Simulation summary

Compound; Space group; Case; Functional; Remark; net magnetization [Bohr magnetons per atom]
CrCo5Ga4; P4/mmm; (110) surface plane, 4.0 Å film; HSE06 hybrid DFT; -; 1.04
TiMn2Ga3; Cmmm; (100) surface plane, 3.8 Å film; DFT (PBEsol); doubtful; 0.66
MnCo4; I4/m; (100) surface plane, 8.2 Å film; HSE06 hybrid DFT; -; 2.33
MgLa2VO6; R-3; (11-20) surface plane, 5.5 Å film; HISS; -; 0.10
Tb2O2Te; I4/mmm; (101) surface plane, 3.7 Å film; DFT (PBEsol); -; 2.40
IrCo2Al; -; slab model of the (110) surface, about 7 Å thick, with Cu for the outermost Al; DFT (PBEsol); -; 0.37
Fe3Ga; -; slab model of the (10-10) surface, about 13 Å thick, with Ni for the outermost Fe; r2SCAN meta-GGA; -; 1.77
PrTiGe; P4/nmm; (100) surface plane, 4.0 Å film; DFT (PBEsol); -; 1.14
Mn2CrCGe; I4/mcm; (100) surface, 5.2 Å film; DFT (PBEsol); doubtful; 0.79
Fe2CoPdNi2; -; (100) film, about 11 Å thick (on the ordered crystal's own axes); HSE06 hybrid DFT; -; 1.73
MnFe3Co; Imm2; (100) surface plane, 4.8 Å film; DFT (PBEsol); doubtful: the cells may differ in a second way, such as a distortion that only some of them made, so their differences needn't come from the stated change; 1.73
K2UF6; P-62m; -; DFT (PBEsol); -; 0.22
MnNi2S6; C2/m; 2D form, 2 layers; rVV10; -; 0.33
VNiSi; Pnma; (010) surface, 3.5 Å film; BEEF-vdW; -; 0.32
MnFe6Al5; Cmmm; -; HSE06 hybrid DFT; -; 1.42
VPt2S4Te2; C2/m; -; HSE06+D3(BJ); -; 0.19
FeCo2; C2/m; (001) surface plane, 15.8 Å film; SOGGA; -; 2.04
Co3Cu4; R3m; (11-20) surface plane, 3.7 Å film; DFT (PBEsol); -; 0.79
CoCr2Te4; -; slab model of the (001) surface, about 12 Å thick (on the ordered crystal's own axes), with Se for the outermost Te; HSE06 hybrid DFT; -; 1.02
PtNi8; I4/mmm; -; HSE06 hybrid DFT; -; 0.80
RuCoCu; P-3m1; (10-10) surface plane, 6.7 Å film; HSE06 hybrid DFT; doubtful: the run may have ended in a false, metastable or unconverged electronic or spin state; 0.93
Mn2Ag2AlS6; C2/m; -; HSE06 hybrid DFT; -; 0.64
V6Fe7; R-3m; (10-11) surface plane, 3.9 Å film; r2SCAN+rVV10; doubtful; 1.22
VSnO4; I41md; (110) surface plane, 13.9 Å film; DFT (PBEsol); -; 0.12